Computed values

Formula & System & Theory & Remark & Standard deviation of the site-dependent formation energy for the charge state q = -1 [eV] \\
\hline
Cl_O in amorphous In-Ga oxide (In:Ga = 1:5) & n-type limit (EF at the CBM), references ½Cl2 and ½O2 & DD-PBE0 & a learned potential made the glass; not checked against measurements; some of its traps are shallow in r2SCAN, and may ionise in a larger cell & 0.61 \\